* CuNiP (space group P4/nmm): PBEsol ρλ perpendicular to the c-axis 7.123 10⁻¹⁶ Ω m², ρ0λ along c 8.950 10⁻¹⁶ Ω m², Poisson's ratio νH in the Hill approximation 0.428
* MoIr (space group P4/mmm): r2SCAN ρλ perpendicular to the c-axis 7.006 10⁻¹⁶ Ω m², ρ0λ along c 9.048 10⁻¹⁶ Ω m²
* ZrTiN2 (space group P4/mmm): r2SCAN ρλ perpendicular to the c-axis 6.533 10⁻¹⁶ Ω m², ρ0λ along c 6.274 10⁻¹⁶ Ω m², relative total energy (P-6m2 phase taken as zero) -64.70 meV/atom
* ZrNbMo (space group I4mm): r2SCAN ρλ perpendicular to the c-axis 6.998 10⁻¹⁶ Ω m², ρ0λ along c 12.68 10⁻¹⁶ Ω m²